Computed values

Q: What does r2SCAN meta-GGA give for 27R-silicon carbide (biaxial ε_∥ = +1.6%, (0001) plane)?
A: The energy relative to the unstrained structure is 9.945 meV/atom and the average in-plane normal stress (+ tensile, − compressive) is 9.338 GPa.

Task: estimate the r2SCAN meta-GGA result for rock-salt GaN (space group Fm-3m) (-1% biaxial strain in the (111) plane).
Answer: energy relative to the unstrained structure 3.700 meV/atom and average in-plane normal stress (+ tensile, − compressive) -6.447 GPa

Task: estimate the DFT-LDA result for CaPb2SnTe4 (space group P4/mmm, #123) (biaxial ε_∥ = -2.4%, (001) plane).
Answer: energy relative to the unstrained structure 17.13 meV/atom and average in-plane normal stress (+ tensile, − compressive) -3.893 GPa

Q: What does r2SCAN-L give for In2N6Sc3Y (space group P3m1, #156) (+4.5% biaxial strain parallel to (10-10), zero out-of-plane strain)?
A: The energy relative to the unstrained structure is 62.88 meV/atom and the average in-plane normal stress (+ tensile, − compressive) is 16.85 GPa.

Task: estimate the HSE12s result for GaGeMn (space group P4/nmm, #129) ([110]–[001] shear strain: +2.25%) (remark: doubtful).
Answer: energy relative to the unstrained structure 1.018 meV/atom and shear stress component 0.774 GPa

Task: estimate the r2SCAN meta-GGA result for Cs3FH2 (space group Immm, #71) (+1.5% biaxial strain parallel to (001), zero out-of-plane strain).
Answer: energy relative to the unstrained structure 1.318 meV/atom and average in-plane normal stress (+ tensile, − compressive) 0.450 GPa

Task: estimate the DFT-LDA result for AlCs2ScTe4 (space group C2, #5) (+3% biaxial strain parallel to (001), zero out-of-plane strain).
Answer: energy relative to the unstrained structure 6.412 meV/atom and average in-plane normal stress (+ tensile, − compressive) 0.840 GPa

Q: What does r2SCAN+D3(BJ) give for 3R-molybdenum disulfide (+2% uniaxial strain parallel to [1-100])?
A: The energy relative to the unstrained structure is 4.598 meV/atom and the σ_uniaxial (tensile > 0) is 4.092 GPa.

Task: estimate the GGA-PBEsol result for Al2Ga2P3Sb (space group R3m, #160) ([0001]–[1-100] shear strain: +6.75%).
Answer: energy relative to the unstrained structure 11.53 meV/atom and shear stress component 2.526 GPa

Task: estimate the r2SCAN meta-GGA result for rutile-type zirconia (space group P42/mnm, #136) (biaxial ε_∥ = +3%, (001) plane).
Answer: energy relative to the unstrained structure 23.29 meV/atom and average in-plane normal stress (+ tensile, − compressive) 9.524 GPa

Q: What does vdW-DF-C09 give for K2NaLiSSe (space group Pmm2) (-1% biaxial strain in the (100) plane)?
A: The energy relative to the unstrained structure is 0.886 meV/atom and the average in-plane normal stress (+ tensile, − compressive) is -0.578 GPa.

Q: What does PET-OMat-S (machine-learned potential) give for CGe2Si2Zr (space group Imm2, #44) (+3% biaxial strain parallel to (100), zero out-of-plane strain)?
A: The energy relative to the unstrained structure is 22.71 meV/atom and the average in-plane normal stress (+ tensile, − compressive) is 5.944 GPa.

Q: What does PET-OMAD-S (machine-learned potential) give for Cd2Rb2S4Sr (space group C2/m, #12) (biaxial ε_∥ = +2%, (001) plane)?
A: The energy relative to the unstrained structure is 4.118 meV/atom and the average in-plane normal stress (+ tensile, − compressive) is 1.154 GPa.

Task: estimate the r2SCAN meta-GGA result for InAl3Ga2N6 (space group Cm) (+1.5% biaxial strain in the (001) plane).
Answer: energy relative to the unstrained structure 6.680 meV/atom and average in-plane normal stress (+ tensile, − compressive) 6.075 GPa

Q: What does SCAN+rVV10 give for Mg3O4Zn (space group Cmmm, #65) (biaxial ε_∥ = +2%, (001) plane)?
A: The energy relative to the unstrained structure is 8.775 meV/atom and the average in-plane normal stress (+ tensile, − compressive) is 7.558 GPa.

Task: estimate the SevenNet-0 (machine-learned potential) result for CoPt8 (space group I4/mmm, #139) (biaxial ε_∥ = -0.75%, (001) plane).
Answer: energy relative to the unstrained structure 0.635 meV/atom and average in-plane normal stress (+ tensile, − compressive) -0.887 GPa

Task: estimate the rVV10 result for At2Pb (space group P63mc, #186) (+1.2% uniaxial strain parallel to [11-20]).
Answer: energy relative to the unstrained structure 0.329 meV/atom and σ_uniaxial (tensile > 0) 0.192 GPa

Task: estimate the PET-MAD-S 1.6 (machine-learned potential) result for GaAl2B2N5 (space group Cm) (+1.8% shear strain between [001] and [010]).
Answer: energy relative to the unstrained structure 1.584 meV/atom and shear stress component 3.196 GPa

Q: What does rSCAN give for aluminum thiophosphate (AlPS4) (space group I-4, #82) (biaxial ε_∥ = +1%, (001) plane)?
A: The energy relative to the unstrained structure is 0.269 meV/atom and the average in-plane normal stress (+ tensile, − compressive) is 0.228 GPa.

Task: estimate the MACE-MPA-0 (machine-learned potential) result for tungsten trioxide (WO3) (space group P-421m, #113) (biaxial ε_∥ = -1.5%, (001) plane).
Answer: energy relative to the unstrained structure 7.253 meV/atom and average in-plane normal stress (+ tensile, − compressive) -6.092 GPa

Q: What does GGA-PBEsol give for Cu4GeS6Sn (space group Cm, #8) (biaxial ε_∥ = +2%, (100) plane)?
A: The energy relative to the unstrained structure is 7.084 meV/atom and the average in-plane normal stress (+ tensile, − compressive) is 2.973 GPa.

Task: estimate the GFN1-xTB (tight binding) result for 2H-WSe2 (space group P63/mmc) (+4.5% biaxial strain in the (0001) plane, other dimensions held).
Answer: energy relative to the unstrained structure 45.15 meV/atom and average in-plane normal stress (+ tensile, − compressive) 7.838 GPa

Task: estimate the DFT-LDA result for LaIn2BiTe4 (space group P2/m) (+2.4% biaxial strain in the (001) plane).
Answer: energy relative to the unstrained structure 5.111 meV/atom and average in-plane normal stress (+ tensile, − compressive) 1.028 GPa

Task: estimate the MACE-MPA-0 (machine-learned potential) result for As2Ni2Sr (space group I4/mmm, #139) (biaxial ε_∥ = -1.5%, (100) plane).
Answer: energy relative to the unstrained structure 3.606 meV/atom and average in-plane normal stress (+ tensile, − compressive) -2.232 GPa

Task: estimate the r2SCAN meta-GGA result for delafossite copper indium oxide (space group R-3m, #166) (-1.5% uniaxial strain parallel to [11-20]).
Answer: energy relative to the unstrained structure 1.400 meV/atom and σ_uniaxial (tensile > 0) -2.197 GPa

Task: estimate the r2SCAN+D4 result for gamma-indium monoselenide (space group R3m, #160) (biaxial ε_∥ = -1.2%, (0001) plane).
Answer: energy relative to the unstrained structure 2.413 meV/atom and average in-plane normal stress (+ tensile, − compressive) -1.058 GPa

Task: estimate the GGA-PBEsol result for CdH2O2 (space group Cm, #8) (biaxial ε_∥ = +2%, (001) plane).
Answer: energy relative to the unstrained structure 1.669 meV/atom and average in-plane normal stress (+ tensile, − compressive) 1.324 GPa

Task: estimate the MACE-MPA-0+D3(BJ) (machine-learned potential) result for Sb4Se4TeS (space group P2/m) (-1.5% biaxial strain in the (001) plane).
Answer: energy relative to the unstrained structure 2.205 meV/atom and average in-plane normal stress (+ tensile, − compressive) -0.906 GPa

Q: What does PET-OMat-S (machine-learned potential) give for Al5AsSb4 (space group R3m) (+3% uniaxial strain along [1-100])?
A: The energy relative to the unstrained structure is 6.108 meV/atom and the σ_uniaxial (tensile > 0) is 2.267 GPa.

Task: estimate the MACE-MPA-0 (machine-learned potential) result for FeTi4 (space group I4/m, #87) (biaxial ε_∥ = +1.6%, (001) plane).
Answer: energy relative to the unstrained structure 5.275 meV/atom and average in-plane normal stress (+ tensile, − compressive) 3.410 GPa

Q: What does PET-MAD-S 1.6+D3(BJ) (machine-learned potential) give for Bi2S3Sb2Te3 (space group R-3m, #166) ([1-100]–[0001] shear strain: +2.25%)?
A: The energy relative to the unstrained structure is 0.953 meV/atom and the shear stress component is 0.452 GPa.

Q: What does BEEF-vdW give for Cd4SeTe5Zn2 (space group P3m1, #156) (biaxial ε_∥ = +3%, (0001) plane)?
A: The energy relative to the unstrained structure is 11.04 meV/atom and the average in-plane normal stress (+ tensile, − compressive) is 1.804 GPa.